We ran r2SCAN on Ag2Zn5Al in Pbam (+3% biaxial strain in the (010) plane) (remark: doubtful) and found that its strain energy is 9.916 meV/atom.

We ran PBEsol on V3Fe4Ga in Pmmm and found that its lowest zone-center optical phonon frequency (negative if imaginary) is 122.5 cm^-1.

When CaIrPd in Imma is calculated with PBEsol, the volume per atom is 18 Å^3/atom.

When double perovskite MgLa2GeO6 (-3% biaxial strain in the (0001) plane) is calculated with TASK, the effective mass of electrons is 1.29 mₑ.

We ran HSE06 on CaBiSe2Br in C2/m (+1.5% biaxial strain in the (001) plane, other dimensions held) and found that its computed bandgap energy is 2.2 eV.

When CeGd2In3 in P4/mmm is calculated with PET-OMat-S (machine-learned potential) (remark: without LO-TO splitting), the highest optical phonon frequency at Γ is 127 cm^-1.

We ran GAM on RuNi3Pt2 in P3m1 (on the lattice of RuNi3Cu2) and found that its density of electronic states g(E) within roughly 0.2 eV on either side of the Fermi level is 1.397 states/eV per atom, its spin polarization near the Fermi level is -48.27 % and its maximum site-projected spin moment is 0.706 Bohr magnetons.

We ran vdW-DF on FePd3Ag in Cmcm and found that its density of electronic states g(E) within roughly 0.2 eV on either side of the Fermi level is 0.604 states/eV per atom, its spin polarization near the Fermi level is -53.96 % and its maximum site-projected spin moment is 3.284 Bohr magnetons.

When CsLiInBi in R3m is calculated with PBEsol, the elastic stiffness constant C33 is 27.27 GPa, the elastic stiffness constant C44 is 11.27 GPa, the VRH Poisson's ratio is 0.251, the aggregate compressional wave velocity V_P is 2.414 km/s, the S-wave velocity of the polycrystalline material is 1.391 km/s and the Θ_D (elastic) is 139.2 K.

We ran rev-vdW-DF2 on BaPdCl6 in R-3m and found that its heat of formation is -1.4 eV per atom.

We ran PBEsol on YbAg2P2 in P-3m1 (on the lattice of YbZn2P2) and found that its bulk modulus B is 111 GPa.

We ran HSE03 on Hf3Ge2 in P4/mbm (at 10 GPa) and found that its density of electronic states g(E) within roughly 0.2 eV on either side of the Fermi level is 0.533 states/eV per atom.